1. SrIr4Ge6(001) surface (I-42m), slab: large: RPBE H adsorption energy (RPBE) -0.57 eV, energy of adsorption of CO (GGA-RPBE) -1.57 eV, E_ads(H) − E_ads(CO) (RPBE) 1.00 eV
2. GdZnIn(11-24) surface (P6_3/mmc): r²SCAN work function Φ 3.60 eV
3. D03 LaMg3: r²SCAN E_form -0.15 eV atom⁻¹; vs measured: formation enthalpy -51.7 kJ/mol, or -0.134 eV/atom (DO3)
4. TmNi2Ge2 (I4/mmm): r²SCAN E_form -0.70 eV atom⁻¹
5. ordered Hf0.5Zr0.5N (R-3m): r²SCAN specific surface energy of the easiest face in its most favourable termination 1.60 J m-2, work function Φ for the most stable facet and termination 2.10 eV
6. olivine-type Mg2SiS4(100) surface: r²SCAN IP 6.77 eV
7. Hf4NbN4(310) surface (I4/m): r²SCAN r2SCAN molecular adsorption energy of NH3 -0.98 eV
8. ordered Cd0.875Zn0.125Te (F-43m), Ge atom occupying a Te lattice site: the study of a defect in HSE06 (with r2SCAN+rVV10's lattice and size correction) HSE06 donor charge transition level below the conduction band minimum 1.35 eV, HSE06 acceptor ionisation energy of the defect, measured from the top of the valence band 0.75 eV, deepest defect energy level above the VBM or below the CBM, whichever is closer (DFT-HSE06) 0.75 eV
9. MgAg5 (P-62m): r²SCAN magnetic moment per atom 0.00 Bohr magnetons per atom
10. AgIn15As16 (I-43m): r2SCAN+rVV10 volumetric mass density 5.63 g/cm^3, E_compound − E_competing phases 48 meV/atom, E_coh 3.16 eV atom⁻¹, DOS at the Fermi level 0.18 per eV per atom
11. ordered Hf0.5Ti0.5N (P4/mmm), dilute Ge impurity: r²SCAN N-site substitutional solution enthalpy of Ge 2.93 eV, solution energy of Ge on the N site at saturation 3.45 eV, volume change per Ge atom substituting for N 14.0 Å³
12. BaMg5Tl2 (Immm): r²SCAN magnetic moment per atom 0.00 Bohr magnetons per atom
13. Y3GaN2 (P6_3/mmc): HSE calculated E_g 0.00 eV
14. ThFeAl4(101) surface (Pmma): r²SCAN surface energy γ 1.59 J m-2
15. LaNd2Co (Pnma): r²SCAN (remark: 4f moments left out) maximum local magnetic moment 0.09 Bohr magnetons, saturation magnetization 0.04 T, absolute value of the spin polarization at E_F 30 %
16. Li4CrO5 (P-1): r2SCAN+rVV10 E_form -2.09 eV atom⁻¹
17. Na2PdS2(011) surface (Cmc2_1): r2SCAN+rVV10 (remark: may be polar) surface energy γ 0.66 J m-2
18. Mn2Fe5Al (I4/mmm): r²SCAN modulus of rigidity (G) 59 GPa, elastic modulus 155 GPa
19. Y9In3N2 (P-3m1): r2SCAN+rVV10 volume per atom 24.1 Å³/atom
20. Gd2MgIr2 (P4/mbm): r²SCAN mean energy for a set of vacant lattice sites 1.09 eV
21. Ba2Si (dibarium silicide) (Pnma), (001)-oriented surface: r²SCAN surface energy γ 0.45 J m-2
22. Cu3MgFe2O8 (R-3m): r2SCAN+U+rVV10 calculated E_g 0.00 eV
23. Bi2GeSe4 (R-3m): r2SCAN+rVV10 volumetric mass density 7.08 g/cm^3, E_coh 3.21 eV atom⁻¹
24. Y2Mn3RuGe4 (P-4m2): r²SCAN volume per atom 17.7 Å³/atom